Calculations on Ti2SeS (P-6m2) with DFT (r2SCAN) yield a bulk modulus of 136 GPa.

Calculations on ordered CaSn0.5Si0.5O2I (P-1, No. 2) with r2SCAN+rVV10 yield a shear modulus of 16 GPa and a Young's modulus of 41 GPa.

Calculations on BaIrSi3 (I4mm, No. 107) with DFT (r2SCAN) yield a magnetic moment of 0.00 μB/atom.

With r2SCAN+U, we obtain for iron orthovanadate (P-1, No. 2) a lowest optical vibration at Γ of 132 cm⁻¹.

Calculations on cubic zirconium pyrovanadate (Pa-3, No. 205) with a fit to the RPA's screening (on r2SCAN's bands) yield an inverse range of the screening of 1.17 Å⁻¹.

With the Bethe-Salpeter equation (on r2SCAN's bands, from G0W0's gap), we obtain for CsScP2Se6 (P312, No. 149) (gap: G0W0) a calculated photon energy of the first bright exciton (counted from G0W0's gap) of 3.26 eV.

With r2SCAN+rVV10, we obtain for Cs3AsS3 (P213) a magnetic moment of 0.00 μB/atom.

With DFT (r2SCAN), we obtain for barium aluminum niobate (Fm-3m, No. 225) (temperature: 300, grain: 20) a lattice thermal conductivity along c at 300 K by the Boltzmann equation in r2SCAN of 8.66 W/(m K).